DFT results

bare (0001) face of ruthenium, bis(ethylcyclopentadienyl)ruthenium adsorbed on a full inhibitor layer of methoxytrimethylsilane (bound by SiMe3(OMe) → SiC4H11O* + ½ H2; 2.5 per nm²), less one molecule per cell,, slab cell with a surface area of 1.57 nm² / optB88-vdW//r²SCAN+rVV10 (remark: not checked against measurements) / molecular adsorption energy (negative if bound): -1.07 eV
clean TiN(100), WF6 adsorbed on a full inhibitor layer of bis(dimethylamino)dimethylsilane (bound by SiMe2(NMe2)2 → SiC4H12N* + C2H6N*; 1.1 per nm²), slab cell with a surface area of 1.78 nm² / optB88-vdW//r²SCAN+rVV10 (remark: not checked against measurements) / molecular adsorption energy (negative if bound): -3.03 eV
bare (0001) face of cobalt, tricarbonyl(trimethylenemethane)ruthenium adsorbed, slab cell with a surface area of 0.84 nm² / RPBE//r²SCAN+rVV10 (remark: not checked against measurements; the adsorbed molecule has a nearly broken bond) / molecular adsorption energy (negative if bound): -0.24 eV
bare W(110), MoCl5 adsorbed on a full inhibitor layer of pyridine (bound by pyridine → C5H4N* + ½ H2; 4.7 per nm²), less one molecule per cell,, 1.48 nm² cell / rev-vdW-DF2//r²SCAN+rVV10 (remark: not checked against measurements; the inhibitors move aside, over an unknown barrier) / molecular adsorption energy (negative if bound): -4.18 eV
methylated amorphous SiO2 (a model of SiOCH), with 2.8 Si-CH3 and 1.4 OH per nm², trichloro(propyl)silane adsorbed, 1.45 nm² cell / optB88-vdW//r²SCAN+rVV10 (remark: not checked against measurements; one patch of a glass that a learned potential made; the slab may have a lower form) / molecular adsorption energy (negative if bound): -0.89 eV
amorphous Si<sub>3</sub>N<sub>4</sub> surface with 4.3 NH<sub>2</sub> nm⁻² and 4.3 NH nm⁻², tricarbonyl(trimethylenemethane)ruthenium adsorbed on a full inhibitor layer of dichlorodimethylsilane (bound by SiMe2Cl2 + H* → SiC2H6Cl* + HCl; 2.6 per nm²), less one molecule per cell,, slab cell with a surface area of 1.16 nm² / optB88-vdW//r²SCAN+rVV10 (remark: not checked against measurements; one patch of a glass that a learned potential made; the slab has a lower form) / molecular adsorption energy (negative if bound): -0.80 eV
amorphous TiO<sub>2</sub> with 4.1 OH/nm², tricarbonyl(trimethylenemethane)ruthenium adsorbed on a full inhibitor layer of ethanol (bound by EtOH + OH* → C2H5O* + H2O; 4.1 per nm²), slab cell with a surface area of 1.46 nm² / rev-vdW-DF2//r²SCAN+rVV10 (remark: not checked against measurements; one patch of a glass that a learned potential made) / molecular adsorption energy (negative if bound): -0.60 eV
Cu<sub>2</sub>O(100) with 5.6 bridging OH per 100 Å² (model for the native oxide on copper), tricarbonyl(trimethylenemethane)ruthenium adsorbed on a full inhibitor layer of butylphosphonic acid (bound by BuPO3H2 + OH* → PC4H10O3* + H2O; 5.6 per nm²), less one molecule per cell,, slab cell with a surface area of 1.43 nm² / r²SCAN+rVV10 (remark: not checked against measurements; the reference layer relaxed to a lower form) / molecular adsorption energy (negative if bound): -0.63 eV
a-WO<sub>3</sub> surface (4.1 OH nm⁻²) representing the native oxide of tungsten, MoO2Cl2 adsorbed on a full inhibitor layer of butanethiol (bound by BuSH + OH* → C4H9S* + H2O; 4.1 per nm²), less one molecule per cell,, slab cell with a surface area of 1.46 nm² / HSE06-D3(BJ)//r²SCAN+rVV10 (remark: not checked against measurements; includes a rearrangement of the surface; one patch of a glass that a learned potential made) / molecular adsorption energy (negative if bound): -1.04 eV
bare (110) face of molybdenum, MoO2Cl2 adsorbed on a full inhibitor layer of chlorotrimethylsilane (bound by SiMe3Cl → SiC3H9* + Cl*; 2.0 per nm²), less one molecule per cell,, slab cell with a surface area of 1.54 nm² / rev-vdW-DF2//r²SCAN+rVV10 (remark: not checked against measurements) / molecular adsorption energy (negative if bound): -4.89 eV
amorphous Al<sub>2</sub>O<sub>3</sub> with 7.2 OH/nm², MoO2Cl2 adsorbed on a full inhibitor layer of 2,2,6,6-tetramethyl-3,5-heptanedione (enol) (bound by Hthd + OH* → C11H19O2* + H2O; 1.8 per nm²), less one molecule per cell,, slab cell with a surface area of 1.11 nm² / r²SCAN+rVV10 (remark: not checked against measurements; one patch of a glass that a learned potential made; the slab has a lower form) / molecular adsorption energy (negative if bound): -1.66 eV
amorphous HfO<sub>2</sub> with 6.7 OH/nm², tetrakis(dimethylamido)hafnium adsorbed on a full inhibitor layer of 1,2,4-triazole (bound by triazole + OH* → C2H2N3* + H2O; 4.2 per nm²), slab cell with a surface area of 1.19 nm² / ωB97M-V//r²SCAN+rVV10 (remark: not checked against measurements; one patch of a glass that a learned potential made) / molecular adsorption energy (negative if bound): -1.46 eV
bare (111) face of copper, tetrakis(dimethylamido)hafnium adsorbed on a full inhibitor layer of pyridine (bound by pyridine → C5H4N* + ½ H2; 4.7 per nm²), less one molecule per cell,, slab cell with a surface area of 1.48 nm² / r²SCAN+rVV10 (remark: not checked against measurements) / molecular adsorption energy (negative if bound): -0.98 eV
native oxide of molybdenum, modeled as amorphous MoO<sub>3</sub> with 4.1 OH per nm², HfCl4 adsorbed on a full inhibitor layer of 3-hexyne (bound by hexyne + H* → C6H11*; 2.7 per nm²), slab cell with a surface area of 1.46 nm² / r²SCAN+rVV10 (remark: not checked against measurements; one patch of a glass that a learned potential made) / molecular adsorption energy (negative if bound): -0.99 eV
NiSi(010) (bare, space group Pnma, shortest axis b), tricarbonyl(trimethylenemethane)ruthenium adsorbed on a full inhibitor layer of aniline (bound by aniline → C6H6N* + H*; 2.7 per nm²), slab cell with a surface area of 1.13 nm² / optB88-vdW//r²SCAN+rVV10 (remark: not checked against measurements; the slab has a lower form) / molecular adsorption energy (negative if bound): -0.97 eV
amorphous InGaZnO<sub>4</sub> with 6.9 OH/nm², tetrakis(dimethylamido)hafnium adsorbed on a full inhibitor layer of (dimethylamino)trimethylsilane (bound by SiMe3(NMe2) + H* → SiC3H9* + C2H7N; 3.4 per nm²), less one molecule per cell,, slab cell with a surface area of 1.16 nm² / r²SCAN+rVV10 (remark: not checked against measurements; one patch of a glass that a learned potential made; the slab has a lower form) / molecular adsorption energy (negative if bound): -0.80 eV